Simulation summary

hydroxylated α-cristobalite SiO2(101) (single silanols, 4.9 OH/nm²), band of the twist of CH2 bonded to C and Si (mixed with the rock of CH3 bonded to C; the lower in wavenumber of 2 such; one mode per cell) at the reacting site after the step O-H* + Si(nPr)Cl3 → O-Si(nPr)Cl2* + HCl, 1.6 nm² cell by r2SCAN+rVV10 (remark: such values missed their lab check in r2SCAN+rVV10; the product may have lower forms) → harmonic frequency 1018 cm⁻¹
initially bare Si(100), with buckled dimers (p(2×2)), after adding 10.2 Cl per nm², one impact of a neutral 25 eV Ar atom, incident along the normal, aimed at a point 0.1 Å from the highest Si atom, on a line that passes 1.85 Å from Cl 1.0 Å above the top and 0.10 Å from Si at the top, slab at 0 K, depths below the host's highest atom, negative above it by r2SCAN molecular dynamics (remark: one trajectory, not a mean) → nearest-neighbor distance d_NN of the projectile at 53 fs 2.48 Å, nearest-neighbor distance d_NN of the projectile at 77.9 fs 2.87 Å, nearest-neighbor distance d_NN of the projectile at 101.9 fs 3.32 Å, nearest-neighbor distance d_NN of the projectile at 125.9 fs 3.94 Å
SiCl4 on unpassivated, bare Cu(111), coverage 1.14 per nm², reacted: split into SiCl3 (on Cu) and Cl (on Cu), 1 Si-Cl bond opened by r2SCAN+rVV10 (remark: this method missed its lab check; other products may be lower) → reactive adsorption energy from the gas (negative if exothermic) -1.48 eV
chlorine interstitial (Cl_i) in amorphous In-Ga oxide with In:Ga = 3:1, at a site where it rests at charge -1 as a chloride ion, with Cl bonded to In at 2.47 Å, In at 2.64 Å, Ga at 2.69 Å, Fermi level at the conduction band minimum, against ½Cl2 by DD-PBE0 (remark: a learned potential made the glass; not checked against measurements; one site in one model) → energy required to form the defect in charge state -1 0.11 eV
underdense amorphous InGaZnO4 of density 5.53 g/cm³, O atom (bonded to 1 Ga and 2 Zn; to 1 Ga and 3 Zn without the defect; 2.79 Å from the defect) at an O vacancy holding one H (charge -1; as H on metal; the missing O was bonded to 1 Ga and 3 Zn; nearest metals Zn at 2.0 Å, Ga at 2.2 Å, Zn at 2.5 Å, Zn at 2.5 Å and Zn at 2.7 Å) by HSE06 on r2SCAN geometries (remark: such values missed their lab check; a learned potential made the glass; it may ionize in a larger cell; metals trap two of the electrons, and in HSE06 such forms are almost never as stable as charge +1) → ¹⁷O C_Q 4.13 MHz
CF3 adsorbed on bare Ru(0001), coverage 0.99 per nm², intact by r2SCAN+rVV10 → total Bader charge summed over the adsorbate atoms, net of nuclear charge -0.52 e, adsorbate-induced work-function shift, Δφ 0.18 eV, adsorbate spin magnetic moment from Hirshfeld partitioning (absolute value) 0.00 μ_B
β-Si3N4 [P63/m], C on N's site next to Ge on Si's site, charge +1, on the N site with 3 Si at 1.73 Å by r2SCAN (remark: such values missed their lab check) → N 1s binding energy shift from the defect-free crystal in the initial-state approximation, for one atom 2.2 Å from the defect centre (lower value of 2 site types at this distance) 0.44 eV, initial-state N 1s core-level binding energy shift relative to the pristine crystal for an atom 2.2 Å from the defect center (higher value of 2 inequivalent site types at that distance) 3.34 eV, initial-state chemical shift of the nitrogen 1s binding energy for one atom 2.3 Å from the centre of the defect, referenced to the perfect lattice 0.39 eV, initial-state Si 2p core-level binding-energy shift relative to the perfect crystal, averaged over 2 atoms 2.4 Å from the defect center 0.40 eV, initial-state chemical shift of the nitrogen 1s binding energy for one atom 2.5 Å from the centre of the defect, referenced to the perfect lattice 0.69 eV, initial-state chemical shift of the silicon 2p binding energy for one atom 2.7 Å from the centre of the defect, referenced to the perfect lattice 0.90 eV
reaction Si(OH)2(NH2)(NHSiH3) + H3PO4 → SiH3(NH2) + Si(OH)2(NH2)(OP(O)(OH)2) in water, undissociated molecules at 1 mol/L in pure water, no explicit solvent by r2SCAN-D4/SMD//B3LYP-D4 (remark: checked against only a few measurements) → G(products) − G(reactants) at 25 °C -50.0 kJ/mol
CuAu-I ordered In0.5Ga0.5As, V_As-V_In associate, In and Ga in alternate (001) planes (the real alloy is mostly random), charge 0 by r2SCAN (remark: such values missed their lab check; one k-point can split like atoms by about 0.3 eV) → initial-state chemical shift of the arsenic 3d binding energy for one atom 2.8 Å from the centre of the defect, referenced to the perfect lattice -0.53 eV, initial-state As 3d core-level binding-energy shift relative to the perfect crystal, averaged over 2 atoms 3.0 Å from the defect center -0.60 eV, initial-state As 3d core-level binding-energy shift relative to the perfect crystal, averaged over 2 atoms 4.2 Å from the defect center 0.17 eV, initial-state As 3d core-level binding-energy shift relative to the perfect crystal, averaged over 2 atoms 5.1 Å from the defect center 0.31 eV, initial-state chemical shift of the arsenic 3d binding energy for one atom 5.2 Å from the centre of the defect, referenced to the perfect lattice 0.36 eV
free pair of neutral neon and strontium atoms, lowest electronic state found, head-on collision, by centre-of-mass energy by scalar-relativistic LDA (remark: not checked against measurements) → r_min at 1 eV 2.022 Å, r_min at 3 eV 1.768 Å, r_min at 10 eV 1.486 Å, r_min at 30 eV 1.209 Å, r_min at 100 eV 0.906 Å, r_min at 300 eV 0.681 Å
elementary step Ni(CO)* → Ni* + CO* on the Si-terminated NiSi2(111) slab by harmonic transition-state theory on optB88-vdW//rev-vdW-DF2 (remark: the same calculation in rev-vdW-DF2 missed its lab check on barriers; no saddle was found on the path) → log10 of the forward rate constant in s⁻¹ at 200 °C -0.6, log10 of the forward rate constant in s⁻¹ at 300 °C 1.9, log10 of the forward rate constant in s⁻¹ at 400 °C 3.6, log10 of the reverse rate constant in s⁻¹ at 300 °C, per site at unit coverages 12.6
a-TiO2 with an OH site density of 4.1 sites/nm², reaction OH* + AcOH → OAc* + H2O (AcOH = acetic acid), 1.46 nm² cell, gas at 10 Pa by transition-state theory on r2SCAN+rVV10 (remark: this method missed its lab check on sticking probabilities; one patch of a glass that a learned potential made) → log10(net TOF / s⁻¹) at 150 °C, without competing reactions 4.5, log10(net TOF / s⁻¹) at 250 °C, without competing reactions 4.5, log10(net TOF / s⁻¹) at 350 °C, without competing reactions 4.4, log10(net TOF / s⁻¹) at 450 °C, without competing reactions 4.4
a-InGaZnO (In:Ga:Zn = 2:1:1), In atom (neighbours O at 2.04, 2.14, 2.15, 2.33 and 2.38 Å; nearest metal Ga at 3.22 Å; 4.68 Å from the defect) at interstitial H (charge 0; as H on metal; nearest metals In at 1.9 Å, Ga at 2.5 Å, In at 3.0 Å, Zn at 3.2 Å and In at 3.3 Å) by r2SCAN (remark: a learned potential made the glass; the structure isn't a minimum in HSE06; this method's Ga and In couplings were 30 to 70% too small in two measured radicals; the isotropic part lacks core polarization; this form is never the stable one in HSE06) → isotropic part of the ¹¹⁵In hyperfine tensor -65.8 MHz, ¹¹⁵In HFCC (smallest-magnitude principal component) -64.2 MHz, ¹¹⁵In hyperfine interaction along the principal axis of second-strongest coupling -66.3 MHz, principal value of A(¹¹⁵In) with the largest magnitude -66.8 MHz
C54-titanium disilicide, Au_Ti by r2SCAN (remark: not checked against measurements) → defect relaxation volume 3.9 Å³, slope of the defect formation energy versus biaxial strain in the (001) plane (tensile positive) -66 meV/%, strain derivative of the defect formation energy under uniaxial tension along [100] 5 meV/%
Al3Sc (scandium trialuminide) [Pm-3m, #221], interstitial oxygen diffusion by RPBE on rescaled r2SCAN geometries (remark: not checked against measurements) → migration energy for three-dimensional diffusion excluding zero-point energy 0.53 eV, activation energy for three-dimensional migration including r2SCAN zero-point energy 0.49 eV
Nb (niobium metal) [Im-3m, #229], S_Nb by PBEsol (remark: not checked against measurements) → ΔE_f relative to the most stable S site 0.22 eV
MgO [Fm-3m], P on O's site by HSE06 (remark: not checked against measurements) → FWHM at 300 K of the luminescence from electron capture by a centre of charge 0 0.73 eV
pristine CoSi2(111) terminated by a complete Si–Co–Si triple layer, surface Co atom (bonded to 6 Si, and to C of the adsorbate; 0.1 Å below the adsorbate-free surface's top heavy atom) beside intact adsorbed CoCp(CO)2, coverage 0.91 per nm² by PBEsol ΔSCF on r2SCAN+rVV10 geometries (remark: its lab check passed, but had no case like this; partly dissociated, with a bond stretched by over 18%) → ΔBE(Co 2p3/2) vs. the substrate peak 0.28 eV
amorphous SiOₓ with x = 1.5 (modelled as Si44O66), one H2O molecule, at one cell's lowest site, centred 2.79 Å from the nearest atom of the undisturbed glass, closest contact H to O 2.07 Å, at rest by r2SCAN+rVV10 (remark: the glass is a bond-switching model) → highest harmonic frequency of the guest (host atoms fixed) 3800 cm⁻¹, 2nd highest harmonic vibrational wavenumber of the guest in the rigid glass 3690 cm⁻¹, harmonic wavenumber ν̃ of the 3rd highest guest mode in a rigid glass matrix 1610 cm⁻¹, 4th highest harmonic frequency from the guest-only partial Hessian 430 cm⁻¹, 5th highest harmonic frequency from the guest-only partial Hessian 360 cm⁻¹, 6th highest harmonic frequency from the guest-only partial Hessian 290 cm⁻¹
CH3N adsorbed on N/Ti-terminated TiN(100) by rev-vdW-DF2 (remark: this method missed its lab check) → formation energy referenced to gas-phase CH4, NH3 and H2 1.33 eV
the reaction cyclo[CH(O)CHCH2CH2CHCH]* → chd* + O* on Ir(211), chd: 1,3-cyclohexadiene by r2SCAN+rVV10//rev-vdW-DF2 (remark: not checked against measurements) → reaction energy with each species adsorbed separately -1.64 eV
gas-phase reaction Mo(MeCp)(CO)2(NO) → Mo(MeCp)(CO)(NO) + CO by PBE0-D3(BJ) → interatomic distance from molybdenum to the carbon atom of the leaving ligand in the reactant 1.977 Å, Σ(Wiberg-Mayer bond orders) to the leaving ligand 1.01, relaxed stretching force constant of the bond being broken 275 N/m, net Bader charge on the leaving group in the reactant -0.29 e, D_e to unrelaxed fragments 251 kJ/mol
gaseous MnCp(CO)2(PMe3) by ωB97M-V//PBE0-D3(BJ) → spin multiplicity of the lowest-energy spin state 1
O⁻ production by DEA to gas-phase GaOI with GaI as the neutral fragment by CCSD(T)//ωB97X-D3(BJ) (remark: not checked against measurements) → 0 K thermochemical limit for the reaction 1.95 eV
BH2* → BH* + H* on Co(0001) by r2SCAN+rVV10//rev-vdW-DF2 (remark: not checked against measurements) → reaction energy with each species adsorbed separately -0.01 eV
sapphire (aluminium oxide), C_O, charge -1, 1 unpaired electron by r2SCAN → C–Al interatomic distance (2 closest Al neighbours) 1.88 Å, C–Al stretching force constant for the 2 nearest Al neighbors 14.7 eV/Å², carbon–aluminum separation for the 3rd to 4th closest neighbouring aluminum atoms 1.96 Å, k_stretch(C–Al) for the 3rd–4th nearest Al 8.4 eV/Å²
dissociation step *Al(CH3)Cl2 → *AlCl2 + *CH3 on the (111) facet of Rh by RPBE//rev-vdW-DF2 → activation energy (E_a) relative to the adsorbed reactant state 0.13 eV, transition-state level on the energy profile, with the gas-phase reactant as zero -0.71 eV
layered hexagonal (held flat) GaN with Zn on 8.33% of the cation sites and Ta on 4.17% of the cation sites, stress-free, one quasi-random Ga42Zn4Ta2N48 cell by r2SCAN+rVV10 (remark: not checked against measurements) → energy relative to the wurtzite phase 415.2 meV per formula unit
a 4-layer stack of MoS2 in AbA BcB CbC BcB stacking, sites lettered from the bottom, anions in capitals by HSE06 on r2SCAN+rVV10 geometries (remark: not checked against measurements) → difference in mean electrostatic potential at the atomic sites (layer 2 minus layer 1, counted from the bottom) -43.9 mV, difference in mean electrostatic potential at the atomic sites (layer 3 minus layer 2, counted from the bottom) -1.1 mV, difference in mean electrostatic potential at the atomic sites (layer 4 minus layer 3, counted from the bottom) -6.5 mV
dicobalt hexacarbonyl tert-butylacetylene adsorbed on a free sheet of graphene, coverage 0.77 per nm², intact by r2SCAN+rVV10 → substrate deformation energy E_def,sub 0.01 eV, deformation energy of the adsorbate 0.01 eV, interaction energy between the deformed adsorbate and the deformed surface -0.75 eV, ΔE_c,nl on adsorption (nonlocal dispersion term) -0.59 eV
reaction MoH2Cp2* → MoHCp2* + H* on Si-terminated hexagonal MoSi2(10-11) by harmonic transition-state theory on RPBE//rev-vdW-DF2 → log10 of the forward rate constant in s⁻¹ at 200 °C 9.3, log10 of the forward rate constant in s⁻¹ at 300 °C 9.8, log10 of the forward rate constant in s⁻¹ at 400 °C 10.2, reactive sticking coefficient at 300 °C (log10) -7.9
Hf(NMe2)4 adsorbed on bare cubic TaN(100), distorted, coverage 0.65 per nm², intact by RPA@PBEsol//r2SCAN+rVV10 (remark: not checked against measurements; the thin slab distorts; the surface is metastable, as it has a lower form) → electronic adsorption energy ΔE_ads, exothermic negative -3.56 eV